Computed values

| Crystal | Symmetry | Case | Functional | Result |
|---|---|---|---|---|
| CsBi(IO3)4 | Cc | - | r2SCAN+rVV10 | magnetic moment per atom 0.00 μB per atom |
| TlCuZrTe$_{3}$ | P2$_{1}$/m | - | r2SCAN | ρ 6.87 g cm⁻³; signed distance to the hull of all other phases (positive above) -8 meV/atom; cohesive energy (E$_{coh}$) 3.77 eV per atom |
| RbGeF$_{3}$ | P2$_{1}$/m | - | r2SCAN | ρ 3.61 g cm⁻³; signed distance to the hull of all other phases (positive above) 67 meV/atom; cohesive energy (E$_{coh}$) 4.09 eV per atom |
| Pr2O3 | P-4m2 | - | r2SCAN, for one domain at 0 K | magnitude of the longitudinal piezoelectric coefficient d$_{33}$ along c 0.0 pC/N |
| PbHg$_{2}$I$_{3}$Cl$_{3}$ | R3 | - | HSE06 | computed bandgap 1.46 eV |
| Ba$_{2}$B$_{3}$S$_{6}$Br | P$\bar{6}$ | - | HSE06 | computed bandgap 3.42 eV |
| BiI$_{2}$Cl | C2/m | - | r2SCAN+D4 | formation energy per atom -0.72 eV per atom |
| Rb$_{2}$TiO$_{3}$ | P2$_{1}$/m | - | r2SCAN | magnetic moment per atom 0.00 μB per atom |
| LiAgRa2F6 | Fm-3m | - | r2SCAN+rVV10 | formation energy per atom -3.28 eV per atom |
| LaH3 | Fm-3m | - | HSE06 | average volume per atom 10.7 Å^3/atom |
| Cs$_{2}$VOF$_{5}$ | Cm | - | r2SCAN | average volume per atom 18.2 Å^3/atom |
| ZnGaBS$_{4}$ | I$\bar{4}$ | temperature: 300, doping: 19 | r2SCAN | electron inertial (conductivity) effective mass at 300 K for n = 10¹⁹ cm⁻³ 0.48 m0; electron Fermi-surface complexity factor (carrier density 10¹⁹ cm⁻³, T = 300 K) 1.1; n-type PF_max (best axis, 300 K, τ = 10 fs) 3.6 μW/(cm K²); hole conductivity effective mass at 300 K and a carrier concentration of 10¹⁹ cm⁻³ 0.88 m0; complexity factor at 300 K under 10¹⁹ cm⁻³ hole doping 4.2; (S²σ)_max for hole doping along the highest-PF axis (CRTA, τ = 10 fs, T = 300 K) 26.4 μW/(cm K²) |
| BaInBi | P-3m1 | - | r2SCAN+rVV10 | ρ 6.86 g cm⁻³; signed distance to the hull of all other phases (positive above) 55 meV/atom; cohesive energy (E$_{coh}$) 3.23 eV per atom; N(E$_{F}$) 0.02 per eV per atom |
| BaCuSeF | P4/nmm | - | r2SCAN+rVV10 | ρ 6.19 g cm⁻³; cohesive energy (E$_{coh}$) 4.76 eV per atom |
| triclinic AlLi2Cl5 | P-1 | - | a symmetry test for piezoelectricity | magnitude of the longitudinal piezoelectric coefficient d$_{33}$ along c 0.0 pC/N; maximum thickness-extensional electromechanical coupling k_t² 0.0 %; piezoelectric charge coefficient d$_{33}$ along the direction of its maximum 0.0 pC/N; largest e$_{33}$ over all crystal orientations 0.00 C/m²; largest transverse piezoelectric stress coefficient e$_{31}$,f of a film clamped in plane 0.00 C/m²; maximum longitudinal piezoelectric voltage coefficient 0 mV m/N |
| Sr2MnSi2O7 | P-421m | - | r2SCAN | maximum local magnetic moment 3.99 μB; μ_0M_s 0.00 T; energy change from FM to the most stable non-FM ordering -3 meV per magnetic atom |